When Al₁₂CoNi₂ in C2/m is calculated with PET-OMat-S (machine-learned potential), the atomic volume is 15 Å^3/atom. When Fe₂TaTi₅ in P4̄m2 is calculated with GGA-PBEsol, the atomic volume is 15 Å^3/atom. When Ga₂MgPt₂ in Cm is calculated with PET-OMat-S (machine-learned potential), the atomic volume is 17 Å^3/atom. When Ca₃NbO₈V in Cm is calculated with GGA-PBEsol, the atomic volume is 14 Å^3/atom. We ran MACE-MPA-0 (machine-learned potential) on Mn2AlZn in P4/mmm and found that its atomic volume is 13 Å^3/atom. When TiNb3Ir4Co4 in Imm2 is calculated with r²SCAN, the atomic volume is 14 Å^3/atom. When AgCu₂SSe₃Ta in Cm is calculated with PET-OMat-S+D3(BJ) (machine-learned potential), the atomic volume is 23 Å^3/atom. When NaCaP in F-43m is calculated with r2SCAN+D3(BJ), the atomic volume is 25 Å^3/atom. When GaMg₂Rh₃ in P4/mmm is calculated with HSEsol, the atomic volume is 14 Å^3/atom. When RbTlAu2I4 in I222 is calculated with PET-MAD-S 1.6 (machine-learned potential), the atomic volume is 40 Å^3/atom. We ran r²SCAN on Al₄Ru₅W in P4/mmm and found that its atomic volume is 14 Å^3/atom. We ran SevenNet-0 (machine-learned potential) on Fe₄Ge₅La₄Si₃ in Cm and found that its atomic volume is 19 Å^3/atom. When AlGaRu in Fdd2 is calculated with TM, the atomic volume is 14 Å^3/atom. We ran MACE-MPA-0 (machine-learned potential) on BaCu₂P₂ in P4/nmm and found that its atomic volume is 19 Å^3/atom. When ScHfRuCo in F-43m is calculated with MACE-MPA-0 (machine-learned potential), the atomic volume is 16 Å^3/atom. When K2RbTlCd2Si2S8 in P222 is calculated with GGA-PBEsol, the atomic volume is 24 Å^3/atom.